First-principles data

Calculations on LiMgPdSn in F-43m (relaxed using the r2SCAN functional) with LAK yield a ballistic conductance per area (across the (001) plane) of 0.606 ×10¹⁵ S/m², a ballistic conductance per area (across the (110) plane) of 0.611 ×10¹⁵ S/m² and a ballistic conductance per area (across the (111) plane) of 0.641 ×10¹⁵ S/m².

With r²SCAN ΔSCF on r²SCAN+rVV10 geometries, we obtain for an O atom (bonded to C, and to Zn of the surface) of intact adsorbed HCOOH on bare a-InGaZnO<sub>4</sub> (at a coverage of 0.86/nm²) (remark: not checked against measurements; one small patch, and a learned potential made the glass; at best metastable, as a reacted form is lower; less sure, as electrons probably drifted into a level that the hole pulls down) a core-level O 1s binding-energy shift (relative to O bonded to C in gaseous HCOOH) of 0.08 eV and a final-state (screening) part of the O 1s shift (relative to O bonded to C in gaseous HCOOH) of -1.78 eV.